Simulation summary

According to ωB97M-V//ωB97X-D3(BJ), the reactant complex of the gas-phase oxidative addition Mo(CH2CHCH2)Cp(CO) + SiH4 → MoH(CH2CHCH2)(SiH3)Cp(CO) (in the singlet electronic state) (remark: not checked against measurements) has a H(298 K) − ΣH(free reactants, 298 K) of -5.4 kJ mol⁻¹. At the r²SCAN-D4//ωB97X-D3(BJ) level, an intermediate of the gas-phase protolysis Pt(CH3)3Cp + HCl → Pt(CH3)2CpCl + CH4 (singlet, whose only reacting bonds are the old Pt-C and the new H-C) (remark: not checked against measurements) shows a H(298 K) − ΣH(free reactants, 298 K) of 113.6 kJ mol⁻¹. At the r²SCAN-D4//ωB97X-D3(BJ) level, an intermediate complex in the ligand exchange ScBr3 + BH3 → ScHBr2 + BH2Br in the gas phase (S = 0, new bonds formed and old bonds not yet broken) (remark: not checked against measurements) shows a H(298 K) − ΣH(free reactants, 298 K) of -125.3 kJ mol⁻¹. According to PBE0-D3(BJ)//ωB97X-D3(BJ), the reactant complex (RC) for the abstraction GaF3(g) + SiH3(g) → GaF2(g) + SiH3F(g) (spin doublet) (remark: not checked against measurements) has a H(298 K) − ΣH(free reactants, 298 K) of -51.7 kJ mol⁻¹. According to PW6B95-D3(BJ)//ωB97X-D3(BJ), the reactant complex of the gas-phase ligand exchange SiH(CH3)3 + Al(CH3)3 → Si(CH3)4 + AlH(CH3)2 (singlet) (remark: not checked against measurements) has a H(298 K) − ΣH(free reactants, 298 K) of -33.3 kJ mol⁻¹. At the ωB97M-V//ωB97X-D3(BJ) level, the reactant complex of the gas-phase reaction HfCpCl3 + Si(OH)(NH2)3 → Hf(OSi(NH2)3)CpCl2 + HCl (singlet; second reactant: a molecular model of a silanol on nitride; surface modeled: silicon nitride) (remark: not checked against measurements) shows a H(298 K) − ΣH(free reactants, 298 K) of -108.0 kJ mol⁻¹. At the r²SCAN-D4//ωB97X-D3(BJ) level, the product complex of the gas-phase protolysis Rh(C2H4)2(acac) + CH3OH → Rh(C2H4)2(CH3O) + Hacac (singlet; Hacac: acetylacetone (enol), acac: acetylacetonate) (remark: not checked against measurements) shows a H(298 K) − ΣH(free reactants, 298 K) of 46.5 kJ mol⁻¹. At the PW6B95-D3(BJ)//ωB97X-D3(BJ) level, the post-reaction complex for the gas-phase ligand metathesis NbBr5 + AlH(CH3)2 → NbHBr4 + Al(CH3)2Br (in the singlet electronic state) (remark: not checked against measurements) shows a H(298 K) − ΣH(free reactants, 298 K) of -144.2 kJ mol⁻¹.